Simulation summary

formula & system & method & remark & result \\
\hline
reaction Co(tmeda)Cl2* + Si(CH3)3* → Co(tmeda)Cl* + SiCl(CH3)3* on Co(0001) & tmeda: tetramethylethylenediamine & r²SCAN+rVV10//rev-vdW-DF2 & the same calculation in rev-vdW-DF2 missed its lab check; a bond is so stretched that an adsorbate may be little more than its pieces; the barrier may be far too high, as the path may not begin at the reactant's lowest pose; the path may not begin at the reactant's pose; only an estimate, as no saddle converged & reaction barrier referenced to the separately adsorbed reactants 2.35 eV \\
adsorbed HF on Al/Ru-terminated RuAl(110) & - & rev-vdW-DF2 & - & adsorbate F–H bond length 0.96 Å \\